Calculated properties

crystal & symmetry & system & functional & remark & result \\
\hline
Ca$_5$CoO$_6$ (calcium cobalt oxide) & C2/m, monoclinic & neutral H in an interstitial position, 36-atom simulation cell & DFT-PBEsol & - & total magnetization of the cell 8 Bohr magnetons; maximum atom-resolved spin moment 2.440 Bohr magnetons \\
Na$_3$AlF$_6$ (sodium aluminum fluoride) & P2$_1$/c, monoclinic & neutral F-site vacancy (site 1 of 3), 40-atom simulation cell & DFT-PBEsol & - & total magnetization of the cell 1 Bohr magnetons; maximum atom-resolved spin moment 0.052 Bohr magnetons \\
BaCaGeS4 & P21/m & Cl substituting for S (site 1 of 3), 1 in 16 & LAK & - & total magnetization of the cell 1 Bohr magnetons; maximum atom-resolved spin moment 0.305 Bohr magnetons \\
rock-salt BaO & Fm-3m & Zr substituting for Ba, 1 in 16 & r2SCAN-L & doubtful & total magnetization of the cell 0.430 Bohr magnetons; maximum atom-resolved spin moment 0.009 Bohr magnetons \\
BaTa2As2O11 & R-3m & Ge substituting for As, 12.5% Ge & DFT (r2SCAN) & - & total magnetization of the cell 1 Bohr magnetons \\
Cs$_4$Cl$_3$Br & Pm$\bar{3}$m, cubic & Se-for-Br substitution, 1 of 4 replaced & r2SCAN+D4 & - & total magnetization of the cell 1 Bohr magnetons; maximum atom-resolved spin moment 0.835 Bohr magnetons \\
MgCr$_2$Te$_4$ (magnesium chromium telluride) & I4$_1$/amd, tetragonal & Co-for-Cr substitution, 1 of 8 replaced & PBEsol+SOC & doubtful: the moment doesn't fit the electron count, so bands are partly filled on this k-mesh & total magnetization of the cell 21.22 Bohr magnetons; maximum atom-resolved spin moment 3.078 Bohr magnetons; maximum absolute m$_{orb}$ over all atomic sites 0.026 Bohr magnetons \\
Nb-Fe compound NbFe$_2$ & Fd$\bar{3}$m, cubic & Zn-for-Fe substitution, 1 of 16 replaced & DFT-PBEsol & doubtful & total magnetization of the cell 14.02 Bohr magnetons \\
Sn$_3$F$_8$ (tin fluoride) & P2$_1$/c, monoclinic & As-for-Sn substitution (6-fold site), 1 of 12 replaced & rVV10 & doubtful: the cell isn't fully relaxed & total magnetization of the cell 1 Bohr magnetons; maximum atom-resolved spin moment 0.214 Bohr magnetons \\
orthorhombic MoO$_3$ & - & Fe-for-Mo substitution, doped with 6.25% iron & r2SCAN+rVV10 & doubtful: the cells may differ in a second way, such as a distortion that only some of them made, so their differences needn't come from the stated change & total magnetization of the cell 4 Bohr magnetons; maximum atom-resolved spin moment 3.184 Bohr magnetons \\
Zn$_3$HgS$_3$Te & R3m, rhombohedral & neutral S-site vacancy (site 3 of 3), 32-atom simulation cell & DFT (r2SCAN) & doubtful: two programs disagree under PBEsol & total magnetization of the cell 0.000 Bohr magnetons \\
θ-Al$_2$O$_3$ & C2/m, monoclinic & As-for-O substitution (site 1 of 3), 1 of 36 replaced & DFT (LDA) & - & total magnetization of the cell 1 Bohr magnetons; maximum atom-resolved spin moment 0.647 Bohr magnetons \\
2H-MoSe$_2$ & - & Pd-for-Mo substitution, 1 of 8 replaced & rVV10 & doubtful & total magnetization of the cell 0.375 Bohr magnetons; maximum atom-resolved spin moment 0.251 Bohr magnetons \\
MnYGeO$_5$ & P$\bar{1}$, triclinic & neutral Y-site vacancy, 32-atom simulation cell & mBEEF & - & total magnetization of the cell 1 Bohr magnetons; maximum atom-resolved spin moment 3.302 Bohr magnetons \\
LiNbO3-type ZnTiO3 & R3c & Ta substituting for Ti, 1 in 14 & r2SCAN+D3(BJ) & - & total magnetization of the cell 1 Bohr magnetons; maximum atom-resolved spin moment 0.115 Bohr magnetons \\
CrSbS3 & Pnma & P substituting for S (next to 2 Cr and 1 Sb), 1 in 24 & DFT-PBEsol & - & total magnetization of the cell 23 Bohr magnetons; maximum atom-resolved spin moment 2.683 Bohr magnetons \\
Ag$_2$MnSnS$_4$ (silver manganese tin sulfide) & I$\bar{4}$, tetragonal & Ge-for-Sn substitution, 1 of 4 replaced & DFT-PBEsol & - & total magnetization of the cell 0.000 Bohr magnetons; maximum atom-resolved spin moment 3.982 Bohr magnetons \\
CsLi2BiBr6 & R-3 & Ti substituting for Bi, 1 in 4 & BEEF-vdW & - & total magnetization of the cell 0.998 Bohr magnetons; maximum atom-resolved spin moment 0.913 Bohr magnetons \\
Rb2VCl5Br & I4mm & neutral Br vacancy, 36-atom cell & HSEsol & - & total magnetization of the cell 5 Bohr magnetons; maximum atom-resolved spin moment 1.799 Bohr magnetons \\
Al$_4$Ga$_3$As$_6$Sb & Imm2, orthorhombic & neutral Ga-site vacancy (site 2 of 3), 28-atom simulation cell & hybrid DFT (HSE06) & doubtful & total magnetization of the cell 0.000 Bohr magnetons; maximum atom-resolved spin moment 0.001 Bohr magnetons \\
BiK2Rb & P-6m2, #187 & Ba substitutional on K (Ba(K)) (next to 3 Bi and 6 K), 1 in 12 & r2SCAN+D3(BJ) & doubtful: the moment doesn't fit the electron count, so bands are partly filled on this k-mesh & total magnetization of the cell 0.750 Bohr magnetons; maximum atom-resolved spin moment 0.123 Bohr magnetons \\
In4P2AsSb & P3m1 & Ge substituting for In (next to 3 P and 1 Sb), 1 in 16 & hybrid DFT (HSE06) & doubtful & total magnetization of the cell 0.000 Bohr magnetons; maximum atom-resolved spin moment 0.000 Bohr magnetons \\
Mg$_2$Cd$_2$Zn$_3$O$_7$ (magnesium cadmium zinc oxide) & R3m, rhombohedral & neutral Cd-site vacancy (site 2 of 2), 42-atom simulation cell & DFT (LDA) & - & total magnetization of the cell 1.986 Bohr magnetons; maximum atom-resolved spin moment 0.459 Bohr magnetons \\
RbKMnF6 & F-43m & neutral K vacancy, 36-atom cell & DFT (r2SCAN) & - & total magnetization of the cell 11 Bohr magnetons; maximum atom-resolved spin moment 2.396 Bohr magnetons \\
CdAg$_4$Ge$_2$S$_7$ & Cc, monoclinic & Pd-for-Ag substitution (site 4 of 4), 1 of 8 replaced & OFR2 & - & total magnetization of the cell 1 Bohr magnetons; maximum atom-resolved spin moment 0.473 Bohr magnetons \\
Hg4Zn2Se3Te3 & Pm & Au substituting for Hg (site 4 of 4), 1 in 8 & hybrid DFT (HSE06) & doubtful & total magnetization of the cell 0.000 Bohr magnetons; maximum atom-resolved spin moment 0.000 Bohr magnetons \\
CsK$_2$RhO$_2$ (cesium potassium rhodium oxide) & I4/mmm, tetragonal & neutral K-site vacancy, 30-atom simulation cell & r2SCAN+D3(BJ)-ATM & - & total magnetization of the cell 9 Bohr magnetons; maximum atom-resolved spin moment 1.067 Bohr magnetons \\
MgCd$_4$ZnTe$_6$ (magnesium cadmium zinc telluride) & P3m1, trigonal & Sb-for-Te substitution (site 5 of 6), doped with 4.17% antimony & HSE03 & doubtful: a missing or small moment may come from starting with too little spin, or none & total magnetization of the cell 0.000 Bohr magnetons; maximum atom-resolved spin moment 0.000 Bohr magnetons \\
VB$_2$F$_8$ & C2/m, monoclinic & neutral Li in an interstitial position, 33-atom simulation cell & vdW-DF-C09 & - & total magnetization of the cell 10 Bohr magnetons; maximum atom-resolved spin moment 3.134 Bohr magnetons \\
RhAgGeS$_4$ & Imma, orthorhombic & P-for-S substitution (next to 1 Ag, 1 Ge and 2 Rh), 1 of 16 replaced & hybrid DFT (HSE06) & doubtful & total magnetization of the cell 0.500 Bohr magnetons; maximum atom-resolved spin moment 0.101 Bohr magnetons \\
AlIn$_6$P$_2$As$_5$ & Cm, monoclinic & neutral antisite Al on the P sublattice (next to 4 In), 42-atom simulation cell & DFT-PBEsol & doubtful: the moment doesn't fit the electron count, so bands are partly filled on this k-mesh & total magnetization of the cell 0.997 Bohr magnetons; maximum atom-resolved spin moment 0.141 Bohr magnetons \\
sulphotsumoite (Bi$_3$Te$_2$S) & - & Cl-for-Te substitution (6-fold site), 1 of 12 replaced & DFT (LDA) & doubtful & total magnetization of the cell 0.002 Bohr magnetons; maximum atom-resolved spin moment 0.000 Bohr magnetons \\